Calculated properties

According to HSE12, barium aluminum niobate (P4/mmm, #123) has a calculated minimum direct energy gap of 2.585 eV.